{"compound": "monoclinic VAg2PO6", "space_group": "C2/m", "method": "DFT-r2SCAN", "remark": "doubtful", "mean electron effective mass [m_e]": 3.87}
{"compound": "Au2In2Sb", "space_group": "P3m1", "method": "DFT-HSE06", "computed band gap [eV]": 0.0}
{"compound": "V2Re2Se5Te3", "space_group": "P3m1", "method": "r²SCAN+D3(BJ)", "remark": "doubtful", "largest spin moment on one atom [μB]": 1.258}
{"compound": "Sr2FeNbO6", "space_group": "Fm-3m", "method": "RPA@r²SCAN", "formation energy [eV/atom]": -2.9}
{"compound": "tetragonal Cu5ScSb", "space_group": "P4/mmm", "method": "DFT-r2SCAN", "volume [Å³/atom]": 16}
{"compound": "tetragonal ZnMn", "space_group": "P4/mmm", "method": "DFT-PBEsol", "remark": "doubtful", "net magnetic moment [μB/atom]": 1.4}
{"compound": "TaTiIr10", "space_group": "Pmmm", "method": "DFT-PBEsol", "formation energy [eV/atom]": -0.4}
{"compound": "orthorhombic CoWTi4", "space_group": "Cmmm", "method": "MACE-MPA-0 (machine-learned potential)", "remark": "without LO-TO splitting", "highest zone-center phonon frequency [cm-1]": 246}